First-principles data

crystal  case  theory  remark  density [g cm⁻³]
amorphous phase of Ru72B28  spin-unpolarized  PBEsol on rescaled r2SCAN cells  not checked against measurements; a learned potential made the glass  10.87